First-principles data

formula & system & functional & remark & result \\
\hline
LaLuO3 with the perovskite structure & coherently strained (111) film, biaxial ε∥ = -2%, P21/c symmetry & DFT (LDA) & not checked against measurements & strain energy relative to the unstrained cell 37.1 meV per formula unit; average in-plane stress σ_avg (> 0 for tension) -4.8 GPa \\
perovskite BaTiO3 & (001) film clamped to the lattice of LaNiO3, space group P4mm & DFT-PBEsol & not checked against measurements & strain energy relative to the unstrained cell 194.2 meV per formula unit; average in-plane stress σ_avg (> 0 for tension) -9.9 GPa; biaxial strain (positive = tensile) -4.88 % \\
Ruddlesden-Popper form of Sr4Zr3O10 & coherently strained (001) film, biaxial ε∥ = +2%, P21/c symmetry & DFT (LDA) & not checked against measurements; the Ruddlesden-Popper cell can't hold tilts that may lower it & strain energy relative to the unstrained cell 151.8 meV per formula unit; average in-plane stress σ_avg (> 0 for tension) 5.1 GPa \\
Ruddlesden-Popper form of Ba4Hf3O10 & (001) film, ε_biax = -2%, Cmce & DFT-PBEsol & not checked against measurements & strain energy relative to the unstrained cell 203.1 meV per formula unit; average in-plane stress σ_avg (> 0 for tension) -6.1 GPa \\
Ruddlesden-Popper Ba4Ti3O10 & (001) film at +2% biaxial strain, space group Fmm2 & r2SCAN+rVV10 & not checked against measurements & strain energy relative to the unstrained cell 94.4 meV per formula unit; average in-plane stress σ_avg (> 0 for tension) 2.9 GPa \\
Ruddlesden-Popper form of Ca4Hf3O10 & coherently strained (001) film, biaxial ε∥ = 0%, P21/c symmetry & r2SCAN+rVV10 & not checked against measurements; the Ruddlesden-Popper cell can't hold tilts that may lower it & strain energy relative to the unstrained cell 42.0 meV per formula unit; average in-plane stress σ_avg (> 0 for tension) -0.1 GPa \\